When a sheet of Sn2Ge2S4Te3Se is calculated with rev-vdW-DF2 (remark: doubtful: it includes the strain energy of another functional's geometry), the alloy formation energy referenced to the corresponding SnGeS2Se2 and SnGeS2Te2 sheets is 16.63 meV per atom.